Calculated properties

With r2SCAN, we obtain for HfZr2MoN4 (space group Cm) a lattice constant a of 12.58 angstrom, a unit-cell parameter b of 3.090 angstrom, a lattice parameter c of 5.327 angstrom, a mass density of 9.050 g/cm³, an average nearest-neighbor distance ⟨dNN⟩ of 2.241 angstrom and a ∠(a, c) of the conventional cell of 114.7 °.

Calculations on AuAgInSn (space group Pmm2) (1 + 1 superlattice) with LAK (remark: doubtful: it includes the strain energy of another functional's geometry) yield a heat of formation of 0.07 eV atom⁻¹.

With LDA, we obtain for a two-dimensional crystal of TiSe2 (two stacked monolayers, same orientation, selenium above deeper-lying selenium) a DOS within ~0.2 eV of EF of 0.295 states/eV per atom and an interlayer binding energy of the bilayer of 0.290 J m⁻².

With LDA, we obtain for a two-dimensional crystal of SrPbPI (two monolayers in the same orientation, lead above strontium) an interlayer binding energy of the bilayer of 0.193 J m⁻².

Calculations on a two-dimensional crystal of C (two monolayers in the same orientation, carbon above carbon) with PBEsol yield a vacuum work function of 4.35 eV.

Calculations on Al2SbAs (space group Pmn2_1) ((2+2) SL) with PBE yield an avg. distance from As to its 4 NNs of 2.511 angstrom.

With B3PW91, we obtain for PbHgSTe (space group P3m1) a calculated band gap of 0.87 eV.

With HSE06@PBE, we obtain for a sheet of MoSe2 (two layers, parallel, Se over Se) an E_vac − E_VBM of 5.44 eV.

With LDA, we obtain for SrCd2As2 (space group P-3m1) (remark: doubtful: it includes the strain energy of another functional's geometry) a heat of formation of -0.66 eV atom⁻¹.

With HSE06, we obtain for a two-dimensional crystal of ZrSSe (two monolayers in the same orientation, selenium above selenium) a calculated band gap of 1.18 eV.

Calculations on CsRbSnCl6 (space group R-3m) ((2+2) SL) with PET-OMat-S (machine-learned potential) yield a Voigt–Reuss–Hill shear modulus of 4.46 GPa, a Hill-averaged Young's modulus of 11.45 GPa, a Poisson's ratio (Voigt–Reuss–Hill average) of 0.283, a vL (polycrystal) of 2.197 km/s, a S-wave velocity of the polycrystalline material of 1.208 km/s and a ΘD (elastic) of 124.7 K.

With rSCAN, we obtain for a two-dimensional crystal of Bi2Te3 (remark: doubtful: it includes the strain energy of another functional's geometry) a heat of formation of -0.24 eV atom⁻¹.

Calculations on a two-dimensional crystal of ZrS2 (two monolayers in the same orientation, sulfur above zirconium) with LDA yield an E_vac − E_VBM of 6.45 eV.

With r2SCAN, we obtain for a sheet of GaTe (two layers, turned 180°, Te over a hollow) an E_vac − E_CBM of 3.87 eV.

Calculations on Pb3CdTe4 (space group C2/m) with r2SCAN yield a heat of formation of -0.47 eV atom⁻¹.

With HSE06, we obtain for cubic BaTiO3 (space group Pm-3m) a calculated band gap of 3.10 eV. As measured, it has a band gap of 3.41 eV (thermal gap from high-temperature equilibrium conductivity (above 600 C), conductivity minimum vs PO2).